First-principles data

- amorphous Ga-Zn oxide (Ga:Zn = 2:1), H on metal at an O vacancy holding one H (charge -1; with two electrons trapped on metals): LAK on r²SCAN geometries (remark: such values missed their lab check, which had only other elements; a learned potential made the glass; some sites may ionize in a larger cell; some sites include a lasting rearrangement of the glass) size of the quadrupole coupling C_Q of ²H, mean over the 11 sites where it's bonded to 1 Ga and 1 Zn 0.076 MHz
- diamond cubic elemental silicon, Sn_{Si}-Au_{Si} associate, charge +1, spin 1, about C3v symmetry, nucleus: Si with 3 Si at 2.34 to 2.36 Å and 1 Au at 2.42 Å, 2.42 Å from the atom with the most spin, mean of 3 alike: DD-PBE0 on HSE06 geometries (remark: the ground state is unsure) Voronoi spin population of the atom 0.225 electrons
- amorphous In-Ga-Zn oxide (In:Ga:Zn = 4:1:1), O atom (bonded to 2 In and 1 Ga; 3.13 Å from the defect) at an O vacancy holding one H (charge -1; as H on metal; the missing O was bonded to 4 In; nearest metals In at 1.8 Å, In at 2.1 Å, In at 2.5 Å, In at 2.5 Å and Ga at 3.4 Å): r²SCAN (remark: not checked against measurements; a learned potential made the glass; it may ionize in a larger cell; metals trap two of the electrons, and in HSE06 such forms are almost never as stable as charge +1; without the cell's charged background, about 0.2 eV higher per unit of positive charge; with the core hole its sign may differ) initial-state O 1s core-level binding energy shift relative to the O average in the defect-free film 0.37 eV, O 1s binding energy shift in the initial-state approximation, relative to the same atom without the defect 0.02 eV
- monoclinic hafnium dioxide [P2₁/c, monoclinic], W_{Hf}-Si_{Hf} associate, charge +1, spin 1/2, about C1 symmetry, nucleus: W with 7 O at 1.91 to 2.22 Å, part of the defect and with the most spin: DD-PBE0 on HSE06 geometries Voronoi spin population of the atom 0.746 electrons
- the gas-phase protolysis Ni(tmeda)Cl2 + (CH3)2NNH2 → Ni(CH3N(CH3)NH)(tmeda)Cl + HCl, tmeda: tetramethylethylenediamine: ωB97X-D3(BJ) H-Cl distance (new bond, second product) 1.28 Å, MBO(H–Cl) for the new bond in the second product 0.99
- LiF(100) facet, ligand transfer F* + NbCl5 → Cl* + NbFCl4, which hands Cl to a top Li atom (originally bonded to 5 F), 1.18 nm² slab cell: rev-vdW-DF2//r²SCAN+rVV10 (remark: r2SCAN+rVV10 missed its lab check on barriers; a higher saddle may lie on the way; a lower path may exist) activation barrier relative to the adsorbed state 0.76 eV, transition state energy with respect to the separated reactants -0.21 eV, activation energy of the reverse reaction, measured from the adsorbed products 0.39 eV, effective barrier including desorption, defined as the largest rise from any state to a later state 1.12 eV
- iridium [Fm3̄m, cubic], Pd randomly substituted for Ir, mean over directions with stationary atoms, 12.0 defects for every 100 sites of the host lattice: r²SCAN + Kubo-Greenwood on PBEsol geometries (remark: spin-orbit coupling, which is left out, would probably raise it) ρ_res 15.6 micro-ohm cm, residual resistivity per unit defect concentration 1.3 μΩ cm per % of sites
- pristine Co(0001), band of the Hf-Cl stretch of Cl bonded to Co and Hf (one mode per cell) at the reacting site after the step HfCl4 → HfCl3* + Cl*, 0.8 nm² per periodic cell: rev-vdW-DF2 (remark: such values missed their lab check in r2SCAN+rVV10; the product may have lower forms) harmonic normal-mode frequency 317 1/cm
- niobium monophosphide [I4₁md, tetragonal], free-standing (100) slab, 1.84 nm thick,, thickness of 11 atomic planes: PBEsol on rescaled r²SCAN geometries (remark: functionals differ widely on its moments) largest local magnetic moment on any atom 0.00 Bohr magnetons
- Ge–H bond of Ge(GeH₃)₃–H, a germanium cluster model, cleaved by HF₂⁻ with NH₄⁺ in water, 3 more waters included explicitly, 1 mol dm⁻³ etchant with its components already associated, proceeds directly with no adduct: PBE0-D3(BJ)/SMD//B3LYP-D4 (remark: this method missed its lab check; ωB97M-V's barriers for Ge and SiGe are far above those from measured etch rates) maximum Gibbs energy rise from the reactants or any minimum to a later transition state at 25 °C 132.7 kJ/mol, log₁₀(k_TST/s⁻¹) per bond (25 °C, [preassociated etchant] = 1 M) -10.5
- an O vacancy in amorphous Ga-Zn oxide (Ga:Zn = 1:5), mean over 10 sites with 4 Zn around the O site: HSE (remark: a learned potential made the glass; not checked against measurements; the RPA puts such levels lower in energy) (0/2+) transition level below the conduction band 0.27 eV, E_CBM − ε(+2/0), with any energy-lowering hop made in each charge state 0.08 eV
- reaction MoH2Cp2* → MoH2(cyclo[CCHCHCHCH])(Cp)* + H* on Si-terminated tetragonal MoSi2(112) precovered with 3.0 (Cp) per nm², slab cell with a surface area of 1.65 nm²: harmonic transition-state theory on rev-vdW-DF2 (remark: this method missed its lab check on clean surfaces' barriers; the search may have missed a lower arrangement of the layer; may be too fast, as any rise to the separated fragments isn't counted) log10 of the forward rate coefficient in s⁻¹ at 200 °C -0.1, log10 of the forward rate coefficient in s⁻¹ at 300 °C 2.1, log10 of the forward rate coefficient in s⁻¹ at 400 °C 3.6, log10 γ (reaction probability per gas-phase collision with the surface, no blocking by the layer, 300 °C) -8.7
- V_O near the interfaces of SiO₂ on polar-terminated Al₀.₂₅Ga₀.₇₅N, N-face (0001̄) Al₀.₂₅Ga₀.₇₅N/a-SiO₂ interface 2, site 4.1 Å into the SiO₂, bonded to 2 Si: HSE (remark: one site in one model; shallow levels aren't counted) stable defect charge at EF − EV = 0, with EV that of Al₀.₂₅Ga₀.₇₅N 2 e, lowest-energy charge state with the Fermi level at the Al₀.₂₅Ga₀.₇₅N CBM 0.00 e
- Ta [Im-3m], kink in the step along [001] on the (110) surface, unreconstructed, from the vicinal (10 5 -1) surface with kinks 8.2 Å apart and terraces 7.0 Å wide: RPBE on rescaled PBEsol geometries (remark: the same calculation in r2SCAN+rVV10 missed its lab check) kink formation energy Ek 257 meV, estimated mean separation of thermally excited kinks (25 °C, independent-kink approximation) 3600 nm, estimated mean separation of thermally excited kinks (200 °C, independent-kink approximation) 90 nm, estimated mean separation of thermally excited kinks (400 °C, independent-kink approximation) 14 nm
- zinc blende aluminium arsenide [F4̄3m, cubic], Hᵢ-O_{As} associate, charge +2, Cs symmetry, local vibrational mode: the 2nd highest of 7, a bend or wag of H across its bond to O: r²SCAN H→D isotope shift of the defect's harmonic vibrational frequency -291.6 1/cm, harmonic frequency ratio r = ω(H)/ω(D) for deuterium substitution of the defect's hydrogen 1.369, change in harmonic vibrational frequency upon ¹⁸O labeling of the ¹⁶O atom of the defect -2.7 1/cm
- short-circuited W(110)/Pca2_1-Hf₀.₅Zr₀.₅O₂(001)/W(110) heterostructure, 8 cation planes thick, ordered alloy, bcc W strained to fit the film, single domain, polarization counted from cubic fluorite, with Sn in place of all the outermost cations at its top interface: PBEsol with a finer k-mesh on r²SCAN+rVV10 geometries (remark: not checked against measurements; an interface reacted) energy difference between polarization states (up minus down) -0.68 J/m²